DFT results

crystal  symmetry  case  functional  remark  result
amorphous WO3 surface bearing 4.1 OH groups per square nanometer, a model of the native oxide on W metal  -  reaction O-H* + MoF6 → O-MoF5* + HF, 10 Pa gas pressure, 1.46 nm² cell  transition-state theory on ωB97M-V//r²SCAN+rVV10  r2SCAN+rVV10 missed its lab check on sticking probabilities; an upper limit; one patch of a glass that a learned potential made; with estimated vibrations  log10 of the net rate per site in s⁻¹, ignoring competing reactions (150 °C) -6.3; log10 of the net rate per site in s⁻¹, ignoring competing reactions (250 °C) -5.2; log10 of the net rate per site in s⁻¹, ignoring competing reactions (350 °C) -4.4; log10 of the net rate per site in s⁻¹, ignoring competing reactions (450 °C) -3.8
nickel disilicide (NiSi2)  Fm-3m, #225  freestanding 1.21-nm-diameter nanowire oriented along the [100] direction, 48-atom Ni16Si32 repeat unit, axial transport at 300 K  PBEsol on rescaled r²SCAN geometries  not checked against measurements  ballistic conductance 7.54 G₀; ballistic conductance per cross-sectional area 0.502 ×10¹⁵ S/m²; ratio to the bulk's ballistic conductance per area 0.910; ratio to the bulk's conductivity (at the same constant relaxation time) 0.525
amorphous SiO2 surface bearing 4.1 OH groups per nm²  -  reaction O-[C6H15Si]* + Ru(EtCp)2 → O-Ru(EtCp)* + [C6H15Si]EtCp (Ru(EtCp)2 = bis(ethylcyclopentadienyl)ruthenium) at a full inhibitor layer of butyl(dimethylamino)dimethylsilane (bound by SiMe2(nBu)(NMe2) + H* → SiC6H15* + C2H7N; 2.1 per nm²), less one molecule per cell,, 10 Pa gas pressure, 1.45 nm² cell  transition-state theory on r²SCAN+rVV10  not checked against measurements; a higher saddle may lie on the way; from a constrained structure, not a true saddle; one patch of a glass that a learned potential made; the slab has a lower form; with estimated vibrations  log10 of the prefactor of the reaction from the adsorbed state in s⁻¹ (250 °C) 12.0; log10 of the rate constant of the reaction from the adsorbed state in s⁻¹ (250 °C) -28.0
Cu2O(100) with 5.6 bridging OH per nm² (a model of copper's native oxide)  -  reaction HfCl4 → HfCl3* + Cl* (with one of the surface's OH pulled off it and onto the Hf), 1.43 nm² cell  rev-vdW-DF2//r²SCAN+rVV10  not checked against measurements  reaction energy (from the separated reactants to the adsorbed products) -1.57 eV
c-silicon  -  H–B defect pair (H_i–B_Si), charge 0, C3v symmetry, local vibrational mode: the 2nd highest of 3, 2-fold degenerate  DFT (r2SCAN)  -  harmonic wavenumber 652 cm-1; harmonic wavenumber (64-site cell, one k-point) 661 cm-1; harmonic wavenumber (¹⁰B in place of ¹¹B at the defect's B) 677 cm-1
reaction TaF5(g) + 13/4 Si3H8(g) → TaSi2(s) + 5/4 SiF4(g) + 13/2 SiH4(g)  -  -  rev-vdW-DF2  this method missed its lab check, putting depositions too far uphill  electronic reaction energy -3.43 eV; reaction free energy with each gas at 1 bar (200 °C) -4.75 eV; reaction free energy with each gas at 1 bar (300 °C) -5.00 eV; reaction free energy with each gas at 1 bar (400 °C) -5.22 eV
gas-phase dissociative electron attachment e⁻ + SiMe2Cl → SiMeCl⁻ + CH3  -  -  B2GP-PLYP-D3(BJ)//ωB97X-D3(BJ)  not checked against measurements  thermochemical threshold energy at 0 K 1.59 eV
fluorinated monoclinic HfO2(-111), with 18.3 F per nm²  -  reaction Hf* + F* + HI(g) → HfI* + HF(g) at a top Hf atom (originally bonded to already come out onto the surface, 6.3 Å from its site, and has 6 F), in a rebuilt form of the surface, 1.31 nm² cell  rev-vdW-DF2//r²SCAN+rVV10  not checked against measurements; the surface has many rebuilt forms, and lower ones may exist; the surface is metastable, as it has a lower form  reaction energy of the ligand's uptake 0.47 eV
amorphous In-Ga-Zn oxide (In:Ga:Zn = 10:1:1)  -  O atom (bonded to 4 In; 2.94 Å from the defect) at an O vacancy holding one H (charge -1; as H on metal; the missing O was bonded to 4 In; nearest metals In at 1.7 Å, In at 1.9 Å, In at 2.2 Å, In at 3.1 Å and In at 3.7 Å)  DFT (r2SCAN)  such values missed their lab check; a learned potential made the glass; it may ionize in a larger cell; metals trap two of the electrons, and in HSE06 such forms are almost never as stable as charge +1  quadrupole coupling C_Q of ¹⁷O -2.81 MHz; field-gradient asymmetry η 0.67
elementary step BHBr* + * → BH* + Br* on Mo(110)  -  -  harmonic transition-state theory on RPBE//rev-vdW-DF2  -  log10 of the forward rate constant in s⁻¹ (200 °C) 10.3; log10 of the forward rate constant in s⁻¹ (300 °C) 10.7; log10 of the forward rate constant in s⁻¹ (400 °C) 10.9; log10 of the backward rate constant in s⁻¹ (300 °C, per site at unit coverages) 4.0
one lithium atom on an unsupported 1T-phase ZrS2 monolayer with one sulfur vacancy on the upper side  -  at its adsorption site for approach from above, sheet supercell of 47 atoms  HSE06+rVV10 on r²SCAN+rVV10 geometries  the spin state depends on the k-mesh  highest filled level relative to the vacuum (on the atom's side) -4.85 eV; lowest empty level relative to the vacuum (on the atom's side) -4.56 eV
C2H6 adsorbate on the Al/Ni-terminated NiAl(110) facet  -  -  detailed balance with unit sticking on optB88-vdW//rev-vdW-DF2  the same calculation in rev-vdW-DF2 missed its lab check on binding energies  log10 of the desorption rate constant in s⁻¹ (200 °C) 11.5; log10 of the desorption rate constant in s⁻¹ (300 °C) 11.8; log10 of the desorption rate constant in s⁻¹ (400 °C) 12.0
reaction Mo((CH3)3CN)2(NH3)* → Mo((CH3)3CN)(NH3)* + (CH3)3CN* on Mo/N-terminated β-Mo2N(001)  -  -  rev-vdW-DF2  this method puts whole depositions too far uphill; the program warned about an electronic state  reaction energy (each species adsorbed separately) 0.51 eV
fragmentation of surface-bound C2H5 into CH3 and CH2 adsorbates on ZrSi2(021) (Si as the terminating layer, unit cell edges c < a < b)  -  -  r²SCAN+rVV10//rev-vdW-DF2  the same calculation in rev-vdW-DF2 missed its lab check  activation barrier from the adsorbed reactant 2.43 eV
gaseous CoMe  -  name: methylcobalt  r²SCAN-D4//ωB97X-D3(BJ)  not checked against measurements  vertical ionization energy 7.68 eV; adiabatic ionization energy 7.65 eV; vertical electron affinity 0.63 eV
amorphous mixed oxide of indium, gallium and zinc in the atomic proportions 5:1:3  -  In atom (bonded to 6 O at 2.13 to 2.34 Å) (the higher in coupling of 2 such), defect-free, melt-quenched sample 2  LAK on r²SCAN geometries  such values missed their lab check, which had only other elements; a learned potential made the glass  quadrupole coupling C_Q of ¹¹⁵In 144 MHz